DFT results

Ni2Mo3O8 (space group P63mc), Fe substituting for Ni (4-fold site), 1 in 4
functional: PBEsol
remark: doubtful: a label or description may not fit the structure that was computed
average DOS within approximately ±0.4 eV of the Fermi level: 0.357 states/eV per atom
spin polarization near the Fermi level: -56.09 %
total magnetic moment per cell: 9.999 μ_B
largest local magnetic moment (spin contribution): 3.609 μ_B

CaZrIr2 (space group P4/mmm), neutral Ca vacancy, 32-atom cell
functional: PBEsol
average DOS within approximately ±0.4 eV of the Fermi level: 0.390 states/eV per atom

Ru$_{7}$Lu$_{4}$Ge$_{6}$ (space group Im$\bar{3}$m), neutral Ru-on-Lu antisite (RuLu), 34-atom simulation cell
functional: MGGAC
average DOS within approximately ±0.4 eV of the Fermi level: 0.635 states/eV per atom

In$_{5}$FeSc (space group Pmmm), substitutional Ru impurity at the Fe site (RuFe), 1/4 substitution
functional: HSE06
average DOS within approximately ±0.4 eV of the Fermi level: 0.335 states/eV per atom
spin polarization near the Fermi level: -6.19 %
total magnetic moment per cell: 3.004 μ_B
largest local magnetic moment (spin contribution): 2.999 μ_B

SnTi$_{2}$ (space group P6$_{3}$/mmc), substitutional Pb impurity at the Ti site (PbTi) (11-fold site), 1/24 substitution
functional: r2SCAN
average DOS within approximately ±0.4 eV of the Fermi level: 0.846 states/eV per atom

InCa$_{3}$O (space group Pm$\bar{3}$m), substitutional Na impurity at the Ca site (NaCa), 16.7% Na doping
functional: rev-vdW-DF2
average DOS within approximately ±0.4 eV of the Fermi level: 0.502 states/eV per atom

Ni$_{6}$Fe$_{5}$Cr (space group C2/m)
functional: r2SCAN
average DOS within approximately ±0.4 eV of the Fermi level: 0.791 states/eV per atom
spin polarization near the Fermi level: -28.29 %
largest local magnetic moment (spin contribution): 3.014 μ_B

TiCoNi2 (space group P4/mmm), Ir substituting for Co, 1 in 8
functional: r2SCAN
average DOS within approximately ±0.4 eV of the Fermi level: 0.433 states/eV per atom
spin polarization near the Fermi level: -76.55 %
total magnetic moment per cell: 6.686 μ_B
largest local magnetic moment (spin contribution): 1.135 μ_B

W2MoSiC4 (space group P3m1), Ge substituting for C (next to 3 Mo and 1 W), 1 in 16
functional: AM05
average DOS within approximately ±0.4 eV of the Fermi level: 0.467 states/eV per atom

Ag2AuNTe4 (space group P-421m)
functional: LDA
average DOS within approximately ±0.4 eV of the Fermi level: 0.470 states/eV per atom

HfTaPtS6 (space group Cm)
functional: rev-vdW-DF2
remark: doubtful: it relaxed to a cell whose proportions differ from the given one's by over 8%
average DOS within approximately ±0.4 eV of the Fermi level: 0.416 states/eV per atom

AuPd$_{3}$Te$_{8}$ (space group C2/m)
functional: mBEEF
average DOS within approximately ±0.4 eV of the Fermi level: 0.496 states/eV per atom